orthorhombic Fe4S5 (space group Cmcm, orthorhombic) by HSE06 → density of states within about 0.4 eV of the Fermi level 0.228 states/eV per atom, spin polarisation near the Fermi level 65.49 %
Sr2YScAg4Zn4 (space group C2/m), +1.12% shear strain between [001] and [010] by r²SCAN → density of states within about 0.4 eV of the Fermi level 0.711 states/eV per atom, energy relative to the unstrained cell 0.164 meV/atom, shear stress 0.205 GPa
tetragonal NiRuAl3 (space group I4mm, tetragonal) by HSE12s+SOC → density of states within about 0.4 eV of the Fermi level 0.221 states/eV per atom
orthorhombic MgNi2O4 (space group Cmcm, orthorhombic) by PBEsol → density of states within about 0.4 eV of the Fermi level 0.474 states/eV per atom, spin polarisation near the Fermi level -6.74 %, largest spin moment on one atom 0.617 μB